{"formula": "wurtzite AlN", "sg": "P63mc", "case": "Sb on Al's site", "xc": "HSE06", "distance from the Sb atom to its nearest neighbour, N (charge -2) [Å]": 2.14, "displacement of the Sb atom from the lattice site (charge -2) [Å]": 0.40}